At the hybrid DFT (HSE06) level, diffusion of the pair of substitutional As and a vacancy on Si sites along the Σ3 (112)[1-10] symmetric tilt grain boundary in diamond-cubic Si (charge 0) (remark: not checked against measurements) shows a migration barrier (along [1-10]) of 2.07 eV, a migration barrier (along [11-1]) of 2.36 eV, a migration barrier in the easiest direction minus the bulk's of 0.90 eV and a migration barrier in the easiest direction minus the bulk's, plus the segregation energy of 0.06 eV.
At the r2SCAN+rVV10 level, initially bare NiAl(110), after adsorbing 4.3 N per nm² (0.92 nm² cell) (remark: a rebuilt layer, which a real surface needn't reach; from a provisional projection) shows a mean ICOHP of the intact back bonds to Al after the modification (surface Ni bonded to 1 N of the added atoms) of -1.40 eV.
According to rev-vdW-DF2, acac* → CH3CCHC(CH3)O* + O* on Al/Ru-terminated RuAl(110) (acac: acetylacetonate) (remark: this method missed its lab check) has an activation barrier from the adsorbed reactant of 0.51 eV.
At the BEEF-vdW on rescaled rev-vdW-DF2 geometries level, Nb in place of one Si atom 3.3 Å below the Ni/Si-terminated NiSi(010) surface (axes b < a < c) (remark: the same calculation in rev-vdW-DF2 missed its lab check on pure metals) shows a substitution energy (Nb taken from solid Nb, Si returned to solid Si) of 1.19 eV and a segregation energy (from the like site 5.0 Å deep, negative if this site is favored) of -0.68 eV.
At the ωB97X-D3(BJ) level, the ligand exchange V(N(CH3)2)4 + Si2H6 → VH(N(CH3)2)3 + CH3N(CH3)SiH2SiH3 in the gas phase shows a V-N distance (reacting bond in the first reactant) of 1.85 Å, a V-N Mayer bond order (reacting bond in the first reactant) of 0.95, a Hirshfeld charge on the V in the first reactant of 0.43 e, a Si-H distance (reacting bond in the second reactant) of 1.49 Å, a Si-H Mayer bond order (reacting bond in the second reactant) of 0.95 and a Hirshfeld charge on the Si at the reaction site in the second reactant of 0.2 e.
At the HISS level, vanadium (V, which isn't a vacancy) on Zr's site in monoclinic ZrO2 [P21/c] (net spin 0 μB at charge +1 and 1 μB at charge 0) (remark: such values missed their lab check) shows a relaxation energy (charge +1, from the geometry of charge 0) of 1.17 eV, a Huang Rhys factor (charge +1, from the geometry of charge 0) of 25, an effective phonon energy (charge +1, along the +1/0 configuration coordinate) of 42 meV, a relaxation energy (charge 0, from the geometry of charge +1) of 1.38 eV, a Huang Rhys factor (charge 0, from the geometry of charge +1) of 36 and an effective phonon energy (charge 0, along the +1/0 configuration coordinate) of 34 meV.
According to PBEsol ΔSCF on r2SCAN+rVV10 geometries, a C atom (in C2H5; bonded to 3 H and C) of the adsorbed product of the step ZnEt2 → ZnEt* + Et* on bare InP(110) (coverage 0.68 per nm²) (remark: its lab check passed, but had no case like this; the product may have lower forms) has a core-level C 1s binding energy (from the vacuum level of the adsorbate-free surface, calibrated to one measured line) of 289.23 eV.
According to r2SCAN with a full core hole, an O atom (neighbours Zn at 1.88 Å (which has 3 O), Zn at 1.93 Å (4 O), In at 2.01 Å (4 O); 3.39 Å from the defect) at an O vacancy (charge +2; the missing O was bonded to 2 In and 1 Zn; nearest metals Zn at 2.8 Å, In at 2.9 Å, Zn at 3.2 Å, In at 3.3 Å and Ga at 3.6 Å) in amorphous InGaZnO4 of low density (5.53 g/cm³) (1 eV broadening, energy scale calibrated to ZnO's measured peak) (remark: such values missed their lab check; a learned potential made the glass) has an onset of the O K-edge absorption (where the cross-section reaches 0.25 Mb) of 531.15 eV, a centroid of the O K-edge absorption (over 528 to 548 eV) of 538.62 eV, a peak energy of the O K-edge absorption (1st of 3 peaks) of 534.0 eV, a peak energy of the O K-edge absorption (2nd of 3 peaks) of 537.1 eV and a peak energy of the O K-edge absorption (3rd of 3 peaks) of 541.1 eV.
According to hybrid DFT (HSE06), an adatom of Ni on free-standing monolayer SnSe (puckered) has a highest stable charge of 1 e and a lowest stable charge of -1 e.
According to DFT (PBEsol), a 6-atom bismuth cluster on oxygen-covered Mo(110) (1/2 monolayer, three-fold hollows, 2×1) (lowest form found, unreacted with the surface) (remark: the same calculation in r2SCAN+rVV10 missed its lab check; a larger cell may hold a lower, longer shape; rests on an intact structure that is metastable against reacting with the surface; the flat form isn't level) has an energy to detach one atom as an isolated adatom of 0.00 eV.
According to TASK on r2SCAN geometries, hexagonal SiC (4H, P6₃mc) with 1.3×10²¹ Zn atoms/cm³ occupying 2.78% of the C positions (periodic array of neutral dopants, site beside 4 Si (hexagonal), at the undoped r2SCAN lattice, site symmetry 3m, no spin-orbit coupling) (remark: not checked against measurements; another form is close in energy, and other methods may prefer it) has a calculated mean energy of the minority-spin Zn p level in the gap (above the valence band edge) of 1.73 eV, a calculated bottom of the minority-spin Zn p level in the gap (above the valence band edge) of 1.26 eV, a calculated top of the minority-spin Zn p level in the gap (above the valence band edge) of 2.45 eV, a filling of the minority-spin Zn p level in the gap of 64 % and a share on Zn of the minority-spin Zn p level in the gap of 30 %.
At the PBE0-D3(BJ)/SMD//B3LYP-D4 level, aqueous Si–N cleavage of the SiF3-NHSiH3 cluster model of SiN_x with water as the reactant and H2SO4 as the promoter (3 further explicit waters, etchant at 1 mol/L, its parts already together, associative path) (remark: this method missed its lab check; rough, as its top isn't a saddle; ωB97M-V's Si-N barriers are far below those from measured etch rates) shows a Gibbs energy barrier at 25 °C (largest rise from the reactants or any minimum reached first, even off the path) of 38.7 kJ/mol and a log10 of the Eyring rate per bond in s⁻¹ (25 °C, 1 mol/L of preassociated etchant) of 6.0.